Computed values

ZrMoSi [Pmmn, orthorhombic] | r2SCAN | unscreened Drude plasma frequency ħω_p 3.89 eV | lowest bare plasma energy over all polarisations 2.64 eV | lowest plasmon energy 19.00 eV | percentage of solar radiation absorbed by an opaque slab 42 % | luminous transmittance T$_{lum}$ for a 10 nm thin film 18 % | width of the energy range where the principal components of Re ε differ in sign 0.00 eV
YPu$_{2}$F$_{8}$ [C2/m, monoclinic] | r²SCAN+U | average atomic basin volume of yttrium from Bader analysis 12.3 Å3 | average atomic basin volume of plutonium from Bader analysis 20.2 Å3 | average atomic basin volume of fluorine from Bader analysis 15.5 Å3
NaTc$_{12}$Br$_{25}$ [P$\bar{1}$, triclinic] | HSE06 | computed smallest direct band-gap energy E$_{g}$,dir 1.75 eV | computed E$_{g}$^SOC 1.73 eV
La$_{2}$CuAl$_{3}$ [P6$_{3}$/mmc, hexagonal] | r2SCAN | elastic stiffness constant C$_{11}$ 130 GPa | elastic stiffness constant C$_{12}$ 37.2 GPa | elastic stiffness constant C$_{13}$ 53.0 GPa | elastic stiffness constant C$_{33}$ 104 GPa | elastic stiffness constant C$_{44}$ 37.8 GPa
CaZrI$_{6}$ [C2/c, monoclinic] | r²SCAN+rVV10 | ΔH$_{f}$ -1.35 eV per atom
Rb$_{2}$ZrI$_{4}$Br$_{2}$ [I4/mmm, tetragonal] | r²SCAN+rVV10 | V$_{zz}$(Br) 9.28 ×10²¹ V/m² | Br quadrupolar asymmetry parameter η$_{Q}$ 0.00 | magnitude of e²qQ/h at the Br site 69.3 MHz | highest ν$_{NQR}$(Br) 34.6 MHz
Zr2NbRu5B2 [P4/mbm] | r2SCAN | absorptive part of the interband relative permittivity at 3 eV 28 | absorptive part of the interband relative permittivity at 5 eV 15
Eu2Tc2O7 [Fd-3m] | r2SCAN | avg. Bader charge (Eu) 2.00 e | avg. Bader charge (Tc) 2.21 e | avg. Bader charge (O) -1.20 e
YIr2O6 [P-31m] | r2SCAN | V$_{zz}$(Y) -0.89 ×10²¹ V/m² | Y quadrupolar asymmetry parameter η$_{Q}$ 0.00 | V$_{zz}$(O) -6.75 ×10²¹ V/m² | O quadrupolar asymmetry parameter η$_{Q}$ 0.71 | magnitude of e²qQ/h at the O site 4.18 MHz | highest ν$_{NQR}$(O) 1.16 MHz
La$_{3}$Tl [Pm$\bar{3}$m, cubic] | r2SCAN | reflectance at a wavelength of 450 nm 61 % | reflectance at a wavelength of 550 nm 66 % | reflectance at a wavelength of 633 nm 67 % | reflectance at a wavelength of 650 nm 67 %
Y4ZrIn5 [P4/mmm] | r2SCAN | bulk modulus B$_{0}$ 68 GPa
TlNiAsO4 [R-3] | HSE06 | max abs(m) in Ni atomic spheres 1.73 μB